Formula	Symmetry	Method	Result
PtAgSn2	#164	r2SCAN meta-GGA	permittivity at 633 nm (ε1) -16; permittivity at 633 nm (ε2) 20
Zr4Pd2In5	P2/m	r2SCAN meta-GGA	mean Bader charge (Zr) 1.31 e; mean Bader charge (Pd) -1.30 e; mean Bader charge (In) -0.52 e
RaSrBiAt	#160	r2SCAN+rVV10	volume 46.5 Å³ per atom
Ni4Cu	#87	r2SCAN meta-GGA	interband ε2 (3 eV) 9.7; interband ε2 (5 eV) 3.9
Na3AcO3	#221	r2SCAN shifted to the HSE06 gap	direct absorption at 589 nm 1.6 per μm; efficiency of an ideal solar cell 0.5 μm thick by direct absorption 21.9 %
Zr6CoSe2	P-62m	r2SCAN meta-GGA	plasma frequency 3.14 eV; rms Fermi velocity 3.70 ×10⁵ m/s; resistivity times mean free path 18.8 ×10⁻¹⁶ Ω m²; lowest plasma frequency 1.77 eV; highest plasma frequency 4.82 eV; resistivity times mean free path along best axis 8.16 ×10⁻¹⁶ Ω m²
YbP2O6	#9	r2SCAN meta-GGA	mean Bader charge (Yb) 1.71 e; mean Bader charge (P) 3.87 e; mean Bader charge (O) -1.58 e
RbNiH3	#194	r2SCAN meta-GGA	volume 13.8 Å³ per atom
LiY3Tl4	#166	r2SCAN meta-GGA	states at the Fermi level per eV per atom of its element (Y 4d) 0.55; states at the Fermi level per eV per atom of its element (Tl 6s) 0.048; states at the Fermi level per eV per atom of its element (Tl 6p) 0.29
Sr2NiSn6	P-3m1	r2SCAN meta-GGA	states at Fermi level with spin-orbit coupling 0.42 per eV per atom
MnTa3S6	#182	r2SCAN meta-GGA	mean Bader charge (Mn) 1.28 e; mean Bader charge (Ta) 1.70 e; mean Bader charge (S) -1.06 e
NiSbO4	#74	r2SCAN+U	volume 12.4 Å³ per atom
Cs3IF2	#71	r2SCAN+rVV10	distance to the next valence band 0.04 eV
LaMgCuIn	#216	r2SCAN meta-GGA	states at the Fermi level 0.41 per eV per atom
AcAl2CrO6	#15	r2SCAN+U shifted to the HSE06 gap	refractive index at long wavelengths 1.85; electronic permittivity 3.41; refractive index at 589 nm 1.87; birefringence at long wavelengths 0.034; birefringence at 589 nm 0.035; Abbe number 48
RbCdGeAs2	#2	r2SCAN+rVV10	elastic constant (C24) -5.2 GPa; elastic constant (C25) 0.8 GPa; elastic constant (C26) -3.0 GPa; elastic constant (C34) 1.6 GPa; elastic constant (C35) 2.9 GPa; elastic constant (C36) 4.8 GPa